crystal  system  functional  remark  result
wurtzite GaN alloyed with La at 33.3% of the cation sites  (0001) film, biaxial strain ε = -1%, one Ga32La16N48 quasirandom cell, no domain walls  DFT (PBEsol)  not checked against measurements  piezoelectric constant e33 0.68 C/m²; piezoelectric constant e31 -1.14 C/m²; piezoelectric constant e15 -0.78 C/m²; piezoelectric constant e31,f of a clamped film -1.44 C/m²
wurtzite AlN alloyed with Sc at 27.1% of the cation sites  (0001) film, biaxial strain ε = 0%, one Al35Sc13N48 quasirandom cell, no domain walls  DFT (PBEsol)  not checked against measurements  piezoelectric constant e33 2.37 C/m²; piezoelectric constant e31 -0.75 C/m²; piezoelectric constant e15 -0.27 C/m²; piezoelectric constant e31,f of a clamped film -2.16 C/m²
HfO2, polar orthorhombic Pca21 structure, O sublattice 1.56% vacant with no charge compensation  epitaxial (111) film, -2% in-plane biaxial strain, Hf32O63 supercell, single domain, 1 = long axis, 3 = direction of P with fluorite as reference  r2SCAN meta-GGA  not checked against measurements  piezoelectric constant e33 -1.67 C/m²; piezoelectric constant e31 -1.30 C/m²; piezoelectric constant e32 -1.48 C/m²; piezoelectric constant e15 -0.14 C/m²; piezoelectric constant e24 0.70 C/m²
wurtzite Al0.75Sc0.25N doped with O (6.25% of anion sites), charge-compensated by cation vacancies (2.08% of cation sites)  (0001) film, biaxial strain ε = -1%, one Al35Sc12N45O3 quasirandom cell, no domain walls  r2SCAN meta-GGA  not checked against measurements  piezoelectric constant e33 1.74 C/m²; piezoelectric constant e31 -0.69 C/m²; piezoelectric constant e15 -0.32 C/m²; piezoelectric constant e31,f of a clamped film -1.45 C/m²
wurtzite ZnO alloyed with Be at 25% of the cation sites  (0001) film, biaxial strain ε = 0%, one Zn36Be12O48 quasirandom cell, no domain walls  r2SCAN meta-GGA  not checked against measurements  piezoelectric constant e33 1.01 C/m²; piezoelectric constant e31 -0.56 C/m²; piezoelectric constant e15 -0.41 C/m²; piezoelectric constant e31,f of a clamped film -1.02 C/m²
wurtzite AlN alloyed with Gd at 33.3% of the cation sites  (0001) film, biaxial strain ε = -1%, one Al32Gd16N48 quasirandom cell, no domain walls  r2SCAN+rVV10  not checked against measurements  piezoelectric constant e33 1.58 C/m²; piezoelectric constant e31 -0.83 C/m²; piezoelectric constant e15 -0.56 C/m²; piezoelectric constant e31,f of a clamped film -1.61 C/m²
Pca2₁ HfO2 with 6.25% Y on cation sites, compensated by vacancies on 1.56% of O sites  ε_biax = 0%, (111) film, one Hf30Y2O63 SQS, monodomain, axes: 1 long, 3 along P (P = 0 in fluorite)  DFT (PBEsol)  not checked against measurements  piezoelectric constant e33 -1.20 C/m²; piezoelectric constant e31 -1.29 C/m²; piezoelectric constant e32 -1.31 C/m²; piezoelectric constant e15 -0.18 C/m²; piezoelectric constant e24 0.66 C/m²
wurtzite GaN with Mg on 8.33% of the cation sites and Ta on 4.17% of the cation sites  stress-free, one quasi-random Ga42Mg4Ta2N48 cell, single domain  DFT (PBEsol)  not checked against measurements  piezoelectric constant e33 0.90 C/m²; piezoelectric constant e31 -0.42 C/m²; piezoelectric constant e15 -0.28 C/m²; piezoelectric constant e31,f of a clamped film -0.68 C/m²
polar orthorhombic (Pca21) HfO2 with Al on 6.25% of the cation sites and Nb on 6.25% of the cation sites  ε_biax = 0%, (001) film, one Hf28Al2Nb2O64 SQS, monodomain, axes: 1 long, 3 along P (P = 0 in fluorite)  DFT (PBEsol)  not checked against measurements  piezoelectric constant e33 -1.45 C/m²; piezoelectric constant e31 -2.24 C/m²; piezoelectric constant e32 -1.63 C/m²; piezoelectric constant e15 -0.39 C/m²; piezoelectric constant e24 0.71 C/m²
polar orthorhombic (Pca21) ZrO2 with Ga on 3.12% of the cation sites and Nb on 3.12% of the cation sites  fully relaxed (zero stress), one Zr30GaNbO64 SQS realization, single ferroelectric domain, Voigt axes 1 ∥ long lattice vector and 3 ∥ P counted from fluorite  DFT (PBEsol)  not checked against measurements  piezoelectric constant e33 -1.68 C/m²; piezoelectric constant e31 -2.00 C/m²; piezoelectric constant e32 -1.99 C/m²; piezoelectric constant e15 -0.32 C/m²; piezoelectric constant e24 0.84 C/m²
wurtzite AlN alloyed with B at 16.7% of the cation sites  (0001) film, biaxial strain ε = +3%, one Al40B8N48 quasirandom cell, no domain walls  r2SCAN meta-GGA  not checked against measurements  piezoelectric constant e33 2.15 C/m²; piezoelectric constant e31 -0.18 C/m²; piezoelectric constant e15 0.06 C/m²; piezoelectric constant e31,f of a clamped film -0.90 C/m²
wurtzite AlN with Zn on 8.33% of the cation sites and Ta on 4.17% of the cation sites  stress-free, one quasi-random Al42Zn4Ta2N48 cell, single domain  DFT (PBEsol)  not checked against measurements  piezoelectric constant e33 1.66 C/m²; piezoelectric constant e31 -0.61 C/m²; piezoelectric constant e15 -0.33 C/m²; piezoelectric constant e31,f of a clamped film -1.19 C/m²
wurtzite GaN alloyed with Lu at 50% of the cation sites  fully relaxed, single Ga24Lu24N48 SQS, single domain  DFT (PBEsol)  not checked against measurements  piezoelectric constant e33 2.39 C/m²; piezoelectric constant e31 -0.59 C/m²; piezoelectric constant e15 -0.20 C/m²; piezoelectric constant e31,f of a clamped film -2.40 C/m²
Pca2₁ HfO2 with 6.25% Sc on cation sites, compensated by vacancies on 1.56% of O sites  ε_biax = -1%, (111) film, one Hf30Sc2O63 SQS, monodomain, axes: 1 long, 3 along P (P = 0 in fluorite)  DFT-LDA  not checked against measurements  piezoelectric constant e33 -1.42 C/m²; piezoelectric constant e31 -0.90 C/m²; piezoelectric constant e32 -1.29 C/m²; piezoelectric constant e15 -0.09 C/m²; piezoelectric constant e24 0.70 C/m²
polar orthorhombic (Pca21) HfO2 with Al on 6.25% of the cation sites and Nb on 6.25% of the cation sites  fully relaxed (zero stress), one Hf28Al2Nb2O64 SQS realization, single ferroelectric domain, Voigt axes 1 ∥ long lattice vector and 3 ∥ P counted from fluorite  r2SCAN meta-GGA  not checked against measurements  piezoelectric constant e33 -1.57 C/m²; piezoelectric constant e31 -2.91 C/m²; piezoelectric constant e32 -1.77 C/m²; piezoelectric constant e15 -0.53 C/m²; piezoelectric constant e24 0.68 C/m²
Pca2₁ HfO2 with 12.5% Gd on cation sites, compensated by vacancies on 3.12% of O sites  ε_biax = +2%, (001) film, one Hf28Gd4O62 SQS, monodomain, axes: 1 long, 3 along P (P = 0 in fluorite)  DFT-LDA  not checked against measurements  piezoelectric constant e33 -1.62 C/m²; piezoelectric constant e31 -1.35 C/m²; piezoelectric constant e32 -1.24 C/m²; piezoelectric constant e15 -0.15 C/m²; piezoelectric constant e24 0.52 C/m²
wurtzite AlN with Zn on 8.33% of the cation sites and Si on 8.33% of the cation sites  (0001) film at -3% biaxial strain, one quasi-random Al40Zn4Si4N48 cell, single domain  DFT (PBEsol)  not checked against measurements  piezoelectric constant e33 0.97 C/m²; piezoelectric constant e31 -0.80 C/m²; piezoelectric constant e15 -0.56 C/m²; piezoelectric constant e31,f of a clamped film -1.05 C/m²
wurtzite GaN with Sr on 8.33% of the cation sites and Ge on 8.33% of the cation sites  stress-free, one quasi-random Ga40Sr4Ge4N48 cell, single domain  r2SCAN+rVV10  not checked against measurements  piezoelectric constant e33 0.80 C/m²; piezoelectric constant e31 -0.32 C/m²; piezoelectric constant e15 -0.35 C/m²; piezoelectric constant e31,f of a clamped film -0.56 C/m²
wurtzite ZnO alloyed with Ca at 8.33% of the cation sites  (0001) film, biaxial strain ε = -2%, one Zn44Ca4O48 quasirandom cell, no domain walls  DFT-LDA  not checked against measurements  piezoelectric constant e33 1.14 C/m²; piezoelectric constant e31 -0.78 C/m²; piezoelectric constant e15 -0.59 C/m²; piezoelectric constant e31,f of a clamped film -1.38 C/m²
wurtzite GaN with Er on 33.3% of the cation sites  stress-free, one quasi-random Ga32Er16N48 cell, single domain  r2SCAN+rVV10  not checked against measurements  piezoelectric constant e33 1.80 C/m²; piezoelectric constant e31 -0.63 C/m²; piezoelectric constant e15 -0.33 C/m²; piezoelectric constant e31,f of a clamped film -1.61 C/m²
Hf0.75Zr0.25O2, polar orthorhombic Pca21 structure, O sublattice 4.69% vacant with no charge compensation  fully relaxed (zero stress), one Hf24Zr8O61 SQS realization, single ferroelectric domain, Voigt axes 1 ∥ long lattice vector and 3 ∥ P counted from fluorite  HSE06 hybrid DFT  not checked against measurements  piezoelectric constant e33 -1.52 C/m²; piezoelectric constant e31 -1.56 C/m²; piezoelectric constant e32 -1.38 C/m²; piezoelectric constant e15 -0.24 C/m²; piezoelectric constant e24 0.55 C/m²
polar orthorhombic (Pca21) Hf0.5Zr0.5O2 with Gd on 12.5% of the cation sites and Ta on 12.5% of the cation sites  fully relaxed (zero stress), one Hf12Zr12Gd4Ta4O64 SQS realization, single ferroelectric domain, Voigt axes 1 ∥ long lattice vector and 3 ∥ P counted from fluorite  HSE06 hybrid DFT  not checked against measurements  piezoelectric constant e33 -1.79 C/m²; piezoelectric constant e31 -2.77 C/m²; piezoelectric constant e32 -1.89 C/m²; piezoelectric constant e15 -0.43 C/m²; piezoelectric constant e24 0.61 C/m²
Pca2₁ Hf0.5Zr0.5O2 with 6.25% Sr on cation sites, compensated by vacancies on 3.12% of O sites  ε_biax = 0%, (001) film, one Hf15Zr15Sr2O62 SQS, monodomain, axes: 1 long, 3 along P (P = 0 in fluorite)  r2SCAN+rVV10  not checked against measurements  piezoelectric constant e33 -1.47 C/m²; piezoelectric constant e31 -1.22 C/m²; piezoelectric constant e32 -1.85 C/m²; piezoelectric constant e15 -0.27 C/m²; piezoelectric constant e24 0.53 C/m²
wurtzite Al0.75Sc0.25N in which Si replaces 4.17% of the cations and C replaces 4.17% of the anions  fully relaxed, single Al34Sc12Si2C2N46 SQS, single domain  r2SCAN meta-GGA  not checked against measurements  piezoelectric constant e33 2.32 C/m²; piezoelectric constant e31 -0.71 C/m²; piezoelectric constant e15 -0.24 C/m²; piezoelectric constant e31,f of a clamped film -1.91 C/m²